Calculated properties

With r2SCAN, we obtain for Li2LaFe4As4 in I4/mmm an E_f of -0.6 eV/atom. With PBEsol, we obtain for the (210) surface of Mn2NbAl in Fm-3m a surface energy per unit area of 2.8 J/m2.